First-principles data

Sc-for-Zr substitution at the (010)-plane 180° ferroelectric domain wall in o-phase (Pca2_1) ZrO2, defect of charge -1 at (0, 0, 0) in paraelectric parent coordinates, one per 54 Å² of Pbca-like wall, tetragonal pattern inverted, polar layers unshifted, oxygen traversing the cation plane as the wall advances by r2SCAN on r2SCAN+rVV10 geometries (remark: not checked against measurements; uncorrected for its images' field, which can attract the wall) → barrier for the wall to step through the defect (easier direction) 0.731 eV, barrier for the wall to step through the defect (harder direction) 0.735 eV, highest overall climb for the wall to pass the defect (easier direction) 0.731 eV, highest overall climb for the wall to pass the defect (harder direction) 0.735 eV
polar orthorhombic Pca2₁ ZrO2 with an O vacancy at the 180° domain wall on (010), 4-coordinate O site, defect at (0.25, 0.25, 0.25) of the nonpolar prototype cell, charge state 0, one per 54 Å² of a wall that preserves the tetragonal pattern and polar-layer registry and moves with each O staying in its cation tetrahedron by r2SCAN on r2SCAN+rVV10 geometries (remark: not checked against measurements) → barrier for the wall to step through the defect (easier direction) 0.137 eV, barrier for the wall to step through the defect (harder direction) 0.137 eV, highest overall climb for the wall to pass the defect (easier direction) 0.168 eV, highest overall climb for the wall to pass the defect (harder direction) 0.170 eV, barrier for the same area of wall without the defect 0.056 eV